## WTiO4 [I41md, #109], (110) facet, 9.5 Å thick film
HSE06 results
near-Fermi-level density of states (DOS, window half-width ≈ 0.2 eV): 0.316 states/eV per atom

## Sc3ZnAl3Si2 [P-62m, #189], (10-10) facet, 5.8 Å thick film
PBEsol results
near-Fermi-level density of states (DOS, window half-width ≈ 0.2 eV): 0.398 states/eV per atom

## Mg4Zr5 [I4/mmm], (100) surface, 4.7 Å film
r²SCAN results
near-Fermi-level density of states (DOS, window half-width ≈ 0.2 eV): 1.193 states/eV per atom

## Ti3Ni2Si4 [C2/m], (001) surface, 6.8 Å film
r²SCAN+rVV10 results
near-Fermi-level density of states (DOS, window half-width ≈ 0.2 eV): 0.690 states/eV per atom

## FeNiSe4 [C2/m, #12], two-dimensional crystal, 2 layers thick
PBEsol+SOC results
near-Fermi-level density of states (DOS, window half-width ≈ 0.2 eV): 0.625 states/eV per atom
highest spin magnetic moment among all atomic sites: 1.557 Bohr magnetons
magnitude of the largest atomic orbital magnetic moment: 0.076 Bohr magnetons

## Ca3RhSn3 [C2/m, #12], (110) facet, 8.4 Å thick film
vdW-DF3-opt1 results
near-Fermi-level density of states (DOS, window half-width ≈ 0.2 eV): 0.451 states/eV per atom

## TiPd7 [I4/mmm, #139], (100) facet, 9.7 Å thick film
vdW-DF3-opt2 results
near-Fermi-level density of states (DOS, window half-width ≈ 0.2 eV): 0.800 states/eV per atom

## Ti2Sn [Cmcm, #63], (001) facet, 4.4 Å thick film
r²SCAN+D3(BJ) results
near-Fermi-level density of states (DOS, window half-width ≈ 0.2 eV): 1.380 states/eV per atom